Simulation summary

HSE gives the Rh interstitial in beta-Si₃N₄ (#176) (charge +1, spin 1, about S6 symmetry) a net spin on all the N atoms of 0.36 electrons, a net spin on all the Rh atoms of 1.64 electrons and a net spin on all the Si atoms of 0.00 electrons.
DD-PBE0 on HSE06 geometries gives N incorporated on the O sublattice adjacent to Y incorporated on the Zr sublattice in monoclinic ZrO₂ (#14) (charge +3, spin 1/2, on the O site with 3 Zr at a mean 2.09 Å, about C1 symmetry) a net spin on all the N atoms of 0.64 electrons, a net spin on all the O atoms of 0.35 electrons, a net spin on all the Y atoms of 0.00 electrons and a net spin on all the Zr atoms of 0.01 electrons.
PBEsol on HSE06 geometries predicts that Sc on Si's site in Si2N2O (Cmc21) (charge 0, spin 1/2, about C1 symmetry) has a net spin on all the N atoms of 0.88 electrons, a net spin on all the O atoms of 0.12 electrons, a net spin on all the Sc atoms of -0.01 electrons and a net spin on all the Si atoms of 0.01 electrons.